First-principles data

We ran PBEsol on antimony-site arsenic (As_Sb) (site 4 of 4) in indium gallium antimonide (InGa₅Sb₆) (#146) (site fraction 1/24) and found that its substitution energy E_sub is -0.12 eV.
When Rb₃Li₃ZnCd₂S₆ (#22) is calculated with PET-MAD-S 1.6 (machine-learned potential), the volume is 23.5 A^3/atom.
When a sheet of In6Ga2TeSe7 (Cm) (2 layers) is calculated with HSE06+D3, the calculated band gap Eg is 1.81 eV.
We ran PET-OMat-S (machine-learned potential) on IrB3 (P63/mmc) and found that its volume is 8.6 A^3/atom.
We ran r2SCAN on intermetallic ScFe₂Pt₉ (#123) (remark: not the ground state) and found that its a-axis length is 3.923 angstrom and its lattice constant c is 11.75 angstrom.
When bismuth-site antimony (Sb_Bi) in La₄GeBiTe₂ (#10) (site fraction 1/4) is calculated with mBEEF, the density of states N(E) averaged over approximately EF ± 0.4 eV is 0.360 states/eV per atom.
We ran r2SCAN on Rh₄BiP₃S₄ (#146) and found that its volume is 16.4 A^3/atom.
We ran PBEsol on neutral rhodium on the nickel site (Rh_Ni) (site 3 of 3) in intermetallic Fe₄RhNi₃ (#51) (simulation box of 32 atoms) and found that its density of states N(E) averaged over approximately EF ± 0.4 eV is 1.199 states/eV per atom, its DOS spin polarization near EF is -2.17 %, its net magnetic moment of the simulation cell (spin only) is 48.71 μB and its highest spin magnetic moment among all atomic sites is 2.592 μB.
When Ge₁₀SiC (#8) is calculated with r2SCAN, the density of states N(E) averaged over approximately EF ± 0.4 eV is 0.078 states/eV per atom.
When the (100) surface plane of zirconium palladium arsenide (ZrPd₇As₂) (#139) (4.0 Å thick) is calculated with PBEsol (remark: doubtful), the density of states N(E) averaged over approximately EF ± 0.2 eV is 0.504 states/eV per atom.
We ran r2SCAN on neutral iridium on the nickel site (Ir_Ni) (next to 8 Al) in intermetallic IrPt₂Ni₃Al₆ (#99) (simulation box of 48 atoms) and found that its density of states N(E) averaged over approximately EF ± 0.4 eV is 0.360 states/eV per atom.
When the neutral vanadium vacancy (Vac_V) (site 1 of 2) in intermetallic HfV₆Ga₆ (#71) (simulation box of 26 atoms) is calculated with r2SCAN, the mean outward NN displacement Δr around the defect is -0.010 angstrom and the maximum displacement of a host atom from its unrelaxed position is 0.057 angstrom.